DFT results

## AlH3(N(CH3)3) adsorbed on Al-terminated θ-CuAl2(001) precovered with 15.7 Al per nm², 1.46 nm² of surface per periodic cell
RPBE//rev-vdW-DF2 results
remark: the same calculation in rev-vdW-DF2 missed its lab check on clean surfaces
adsorption energy (negative if bound): -0.39 eV
change in adsorption energy from the clean surface (positive if weaker): 0.65 eV

## Al(Me-amd)(CH₃)₂ on NiAl(110) terminated by both Al and Ni, Me-amd: N,N'-dimethylacetamidinate
r2SCAN+rVV10//rev-vdW-DF2 results
remark: the same calculation in rev-vdW-DF2 missed its lab check
adsorption energy (negative if bound): -1.54 eV
formation energy (against Al(s), CH4(g), NH3(g) and H2(g)): 3.71 eV

## ClF adsorbate on a hydroxylated α-Al₂O₃(0001) surface with a bridging OH coverage of 15.3 per nm², molecularly adsorbed at 0.73 per nm²
RPBE-D3//r2SCAN+rVV10 results
remark: not checked against measurements
adsorption energy (negative if bound): -0.92 eV

## N₂H₄ adsorbed on Si(100)-(2×1) with one OH and one H per dimer, all OH on the same side of the row, molecularly adsorbed at 0.85 per nm²
ωB97M-V//r2SCAN+rVV10 results
remark: not checked against measurements
adsorption energy (negative if bound): -0.75 eV

## (CH₃)₃CNH₂(ads) on Ru(0001) with an initial EtCp coverage of 1.9 per nm², 1.59 nm² of surface per periodic cell
optB88-vdW//rev-vdW-DF2 results
remark: the same calculation in rev-vdW-DF2 missed its lab check on clean surfaces
adsorption energy (negative if bound): -1.26 eV

## HCl adsorbed on fluorinated rutile TiO₂(110) with 5.2 terminal and 5.2 bridging F per nm², molecularly adsorbed at 0.87 per nm²
RPBE-D3//r2SCAN+rVV10 results
remark: not checked against measurements; depends on the slab's thickness; the surface is metastable, as it has a lower form
adsorption energy (negative if bound): -0.20 eV

## O₂ adsorbed on fluorinated bixbyite In₂O₃(111) with 3.4 bridging F per nm², molecularly adsorbed at 0.56 per nm²
HSE06-D3//r2SCAN+rVV10 results
remark: not checked against measurements
adsorption energy (negative if bound): -0.16 eV

## O₃ on dehydrated amorphous SiO₂ with strained, exposed Si and 1.4 free OH/nm², molecularly adsorbed at 0.69 per nm²
HSE06-D3//r2SCAN+rVV10 results
remark: the same calculation in r2SCAN+rVV10 missed its lab check; one small patch, and a learned potential made the glass; the surface is metastable, as it has a lower form
adsorption energy (negative if bound): -0.17 eV

## atomic Cl adsorbed on β-Si3N4(0001) with 6.0 F and 6.0 NH per nm², coverage 0.67 per nm²
r2SCAN+rVV10 results
remark: not checked against measurements; the gap nearly closes, so it's sensitive to the cell and method
adsorption energy (negative if bound): -0.45 eV
adsorption energy (against half a free Cl2 molecule): 0.86 eV

## SiCl4 adsorbed on GaN(0001), with H on three in four of the top Ga atoms, molecularly adsorbed at 0.95 per nm²
r2SCAN+rVV10 results
remark: not checked against measurements; the slab has an unscreened polarization field; at best metastable, as a reacted form is lower in r2SCAN+rVV10; a bond of the surface opens
adsorption energy (negative if bound): -0.77 eV

## RuO₄ on clean monoclinic ZrO₂(1̄11), molecularly adsorbed at 0.75 per nm²
r2SCAN+rVV10 results
remark: not checked against measurements
adsorption energy (negative if bound): -1.33 eV

## MoI₃ adsorbed on the Mo/N-terminated (001) surface of β-Mo₂N
RPBE//rev-vdW-DF2 results
remark: the same calculation in rev-vdW-DF2 missed its lab check; some starts fell apart, so it may be short-lived
adsorption energy (negative if bound): -3.33 eV
formation energy (against Mo(s), HI(g) and H2(g)): -2.99 eV

## CH₃CH₂CH₂CH₃ adsorbed on RhAl(110) exposing both Al and Rh atoms
RPBE//rev-vdW-DF2 results
remark: the same calculation in rev-vdW-DF2 missed its lab check
adsorption energy (negative if bound): 0.29 eV
formation energy (against CH4(g) and H2(g)): 2.67 eV

## TiCl₄ on a fluorinated monoclinic HfO₂(001) slab with 7.6 F in bridging sites per nm², molecularly adsorbed at 0.95 per nm²
ωB97M-V//r2SCAN+rVV10 results
remark: not checked against measurements; one of several forms of this termination; the surface is metastable, as it has a lower form
adsorption energy (negative if bound): -2.20 eV

## RuCpEt(CO)2 adsorbed on TiN(111), with a full layer of NH in the places of the next N, molecularly adsorbed at 1.08 per nm²
rev-vdW-DF2 results
remark: not checked against measurements; an idealized termination
adsorption energy (negative if bound): -0.62 eV

## SiMe4 adsorbed on bare Rh(111), molecularly adsorbed at 1.01 per nm²
r2SCAN+rVV10 results
remark: this method missed its lab check
adsorption energy (negative if bound): -0.65 eV